{"compound": "initially bare amorphous HfO₂ surface after substitution of 2 Cl for each of 0.8 O atoms per nm²", "system": "1.20 nm² surface cell", "method": "r2SCAN+rVV10", "remark": "one patch of a glass that a learned potential made", "N_broken (back bonds, per cell)": 0.0}
{"compound": "initially bare wurtzite ZnO(101̄0) with 4.5 O per 100 Å² each replaced by 2 F", "system": "1.34 nm² surface cell", "method": "r2SCAN+rVV10", "N_broken (back bonds, per cell)": 0.0}
{"compound": "siloxane-bridged α-quartz SiO₂(0001) with 2.8 HF/nm² adsorbed on the bare surface", "system": "1.44 nm² surface cell", "method": "r2SCAN+rVV10", "remark": "a rebuilt layer, which a real surface needn't reach", "N_broken (back bonds, per cell)": 4}
{"compound": "initially bare AlN(101̄0), after replacing 2.2 N per nm² by 3 Cl each", "system": "0.93 nm² surface cell", "method": "r2SCAN+rVV10", "N_broken (back bonds, per cell)": 0.0}